Simulation summary

r2SCAN gives Li3Zn3ScTi5O16(010) surface [P2_1, no. 4] (remark: may be polar) a surface energy of 1.20 J/m2.
r2SCAN predicts that the (101) surface of NdRhGe3 [I4mm] has a surface energy of 1.14 J/m2.
r2SCAN gives the (110) surface of antiperovskite La3AlN [Pm-3m] a surface energy of 0.98 J/m2.
r2SCAN gives the (011) surface plane of cadmium orthosilicate (Cd2SiO4) [Pnma, no. 62] a surface energy of 0.71 J/m2.
r2SCAN+rVV10 predicts that CeTe2I2(11-2) surface [C2/m, no. 12] has a surface energy of 0.20 J/m2.
r2SCAN gives Y6CN2(40-1) surface [C2/m, no. 12] a surface energy of 1.19 J/m2.
r2SCAN gives Cs2NdP5O15(010) surface [Cc, no. 9] a surface energy of 0.71 J/m2.
r2SCAN+rVV10 gives the (101) surface plane of scandium cobalt silicide (ScCoSi) [Pnma, no. 62] a surface energy of 1.80 J/m2.
r2SCAN gives AgZn2InPo4(110) surface [I-42m, no. 121] a surface energy of 0.24 J/m2.
r2SCAN+rVV10 predicts that the (010) surface plane of zirconium antimonide (ZrSb) [Cmcm, no. 63] has a surface energy of 1.12 J/m2.
r2SCAN predicts that the (203) surface of Ge [P43212] has a surface energy of 0.85 J/m2. When Ge (Fd-3m) is measured, the surface energy is 1.06 J/m² ({111} implied).
r2SCAN+rVV10 gives the (001) surface plane of lanthanum gallium telluride (LaGaTe2) [P2_1/m, no. 11] a surface energy of 0.60 J/m2.
r2SCAN predicts that the (12-32) surface plane of thulium iron carbide (Tm2Fe17C3) [R-3m, no. 166] has a surface energy of 2.40 J/m2.
r2SCAN predicts that the (010) surface plane of titanium tin oxide (Ti3Sn2O10) [Cmm2, no. 35] has a surface energy of 0.80 J/m2.
r2SCAN+rVV10 gives the (110) surface plane of silver telluride (AgTe5) [Cmcm, no. 63] a surface energy of 0.37 J/m2.
r2SCAN gives the (212) surface plane of neodymium nickel platinum silicide (NdNiPt2Si) [P4mm, no. 99] (spin polarization neglected) a surface energy of 1.58 J/m2.
r2SCAN gives the (110) surface of Zr2Co2In [P4/mbm] a surface energy of 1.87 J/m2.
r2SCAN predicts that the (10-11) surface plane of tantalum cobalt silicide (Ta2Co3Si) [P6_3/mmc, no. 194] has a surface energy of 2.86 J/m2.
r2SCAN+U gives the (111) surface of NaCa3MgFeSi4O14 [P1] a surface energy of 1.07 J/m2.
r2SCAN+rVV10 gives the (132) surface plane of cadmium zinc sulfide (Cd2ZnS3) [Imm2, no. 44] a surface energy of 0.61 J/m2.
r2SCAN gives A15 Mo3Os(110) surface [Pm-3n, no. 223] a surface energy of 3.19 J/m2.
r2SCAN gives the (101) surface plane of yttrium ruthenium boride (YRuB2) [Pnma, no. 62] a surface energy of 1.78 J/m2.
r2SCAN gives the (001) surface plane of silver cadmium tin telluride (Ag2CdSnTe4) [I-42m, no. 121] a surface energy of 0.20 J/m2.
r2SCAN gives the (210) surface plane of Mg-Hf-Ir compound MgHfIr2 [Fm-3m, no. 225] a surface energy of 2.57 J/m2.
r2SCAN predicts that the (10-14) surface plane of rhenium carbide (Re2C) [R3m, no. 160] has a surface energy of 3.37 J/m2.
r2SCAN gives filled β-Mn-type Mo3Pd2N(111) surface a surface energy of 2.55 J/m2.
r2SCAN+rVV10 predicts that the (110) surface plane of Li-Pd-In compound Li2PdIn [F-43m, no. 216] has a surface energy of 1.05 J/m2.
r2SCAN gives the (10-1) surface plane of Mn-Fe compound Mn13Fe2 [P-1, no. 2] a surface energy of 1.96 J/m2.
r2SCAN predicts that Hf3GeC2(20-21) surface [P6_3/mmc, no. 194] has a surface energy of 2.17 J/m2.
r2SCAN gives the (11-21) surface of La3ZnCrS7 [P63] a surface energy of 0.68 J/m2.
r2SCAN predicts that the (-122) surface plane of lutetium zirconium oxide (Lu2ZrO5) [P-1, no. 2] has a surface energy of 1.05 J/m2.
r2SCAN gives the (213) surface plane of silver mercury tin telluride (Ag2HgSnTe4) [I-4, no. 82] a surface energy of 0.31 J/m2.